DFT results

Within r2SCAN+rVV10, NbTe3 [Cmcm] is found to have a formation enthalpy of -0.38 eV atom⁻¹. Sc3NTe3 [P2_1/c] was studied in DFT-r2SCAN, where its formation enthalpy equals -1.57 eV atom⁻¹. Within r2SCAN+U, Li3Co3MnO8 [C2/m] is found to have a formation enthalpy of -1.72 eV atom⁻¹. Tl4TeSe4 [C2/m] was studied in r2SCAN+rVV10, where its formation enthalpy equals -0.33 eV atom⁻¹. Ca2YAgS4 [P2/m] was studied in DFT-r2SCAN, where its formation enthalpy equals -1.97 eV atom⁻¹. TiCuAs2 [P4/nmm] was studied in DFT-r2SCAN, where its formation enthalpy equals -0.45 eV atom⁻¹. Within DFT-r2SCAN, NiIr2Pt [P4mm] is found to have a formation enthalpy of 0.00 eV atom⁻¹. Sc3MgN [Pm] was studied in DFT-r2SCAN, where its formation enthalpy equals -0.83 eV atom⁻¹. Within DFT-r2SCAN, V4NiPt5 [P4/mmm] is found to have a formation enthalpy of -0.54 eV atom⁻¹. MnNiPd14 [P4/mmm] was studied in DFT-r2SCAN, where its formation enthalpy equals -0.09 eV atom⁻¹. Within DFT-r2SCAN, La2MgPd4Sb3 [P-4m2] is found to have a formation enthalpy of -0.98 eV atom⁻¹. Within r2SCAN+rVV10, KLiRhCl6 [P312] is found to have a formation enthalpy of -1.37 eV atom⁻¹. Within DFT-r2SCAN, Rb6CuF12 [R-3] is found to have a formation enthalpy of -2.25 eV atom⁻¹. Pu3O8 [Cmc2_1] was studied in r2SCAN+U, where its formation enthalpy equals -2.77 eV atom⁻¹. Mn2Pt5Ge [Pbam] was studied in DFT-r2SCAN, where its formation enthalpy equals -0.58 eV atom⁻¹. Within r2SCAN+U, CeAsO4 [P2_1/c] is found to have a formation enthalpy of -2.68 eV atom⁻¹. Within DFT-r2SCAN, SrCu3Ga2 [P6/mmm] is found to have a formation enthalpy of -0.22 eV atom⁻¹. LaRhAl [Pbcm] was studied in DFT-r2SCAN, where its formation enthalpy equals -0.84 eV atom⁻¹. Ti2WSn [P4/mmm] was studied in DFT-r2SCAN, where its formation enthalpy equals -0.22 eV atom⁻¹. KSrOsO4 [I4mm] was studied in DFT-r2SCAN, where its formation enthalpy equals -1.94 eV atom⁻¹. C7H9N3S [P2_1/c] was studied in r2SCAN+rVV10, where its formation enthalpy equals -0.03 eV atom⁻¹. Sc2AgIn3 [Pmm2] was studied in DFT-r2SCAN, where its formation enthalpy equals -0.40 eV atom⁻¹. La5MgIr3O16 [P-1] was studied in DFT-r2SCAN, where its formation enthalpy equals -2.52 eV atom⁻¹. Within r2SCAN+rVV10, Ag2Hg3US6 [C2/m] is found to have a formation enthalpy of -0.49 eV atom⁻¹. AgZnAl6 [Amm2] was studied in DFT-r2SCAN, where its formation enthalpy equals 0.04 eV atom⁻¹. Within DFT-r2SCAN, YZn2Al2 [I4/mmm] is found to have a formation enthalpy of -0.47 eV atom⁻¹. SrSc2Se4 [Pnma] was studied in r2SCAN+rVV10, where its formation enthalpy equals -2.12 eV atom⁻¹. Within DFT-r2SCAN, MgZr5Ru6 [Immm] is found to have a formation enthalpy of -0.64 eV atom⁻¹. Within DFT-r2SCAN, Hf4FeSi [P4/mcc] is found to have a formation enthalpy of -0.38 eV atom⁻¹. Within DFT-r2SCAN, CaIn2Ga4 [Cmcm] is found to have a formation enthalpy of -0.27 eV atom⁻¹. Zr6FeNi [Amm2] was studied in DFT-r2SCAN, where its formation enthalpy equals -0.10 eV atom⁻¹. MnS2O6F2 [P-3] was studied in r2SCAN+U+rVV10, where its formation enthalpy equals -1.81 eV atom⁻¹.